First-principles data

r2SCAN+rVV10 shifted to the HSE06 gap run on C24H30N2O6 (space group P1) finished: onset of direct absorption at 1 per μm = 4.06 eV, calculated onset above band gap = 0.01 eV, onset of direct absorption at 10 per μm = 4.07 eV, direct absorption at 589 nm = 0.00 per μm, efficiency of an ideal solar cell 0.5 μm thick by direct absorption = 0.0 %